At the PBE level, Zr substituting for Hf in HfOs (space group R-3m) (under +2% of biaxial strain in the (111) plane, 1 in 16) shows a substitution energy of 0.26 eV.
At the LDA level, Sb substituting for Se in 2H-WSSe (1 in 8) (remark: doubtful: it includes the strain energy of another functional's geometry) shows a substitution energy of 2.18 eV.
At the MACE-MPA-0 (machine-learned potential) level, Al substituting for Sb in Pt<sub>2</sub>Bi<sub>3</sub>Sb (space group R-3) (1 in 4) shows a substitution energy of 0.39 eV.
At the MACE-MPA-0 (machine-learned potential) level, B substituting for C (next to 1 Si) in Pt2Si3C3Sn2 (space group P3m1) (1 in 12) shows a substitution energy of 0.52 eV.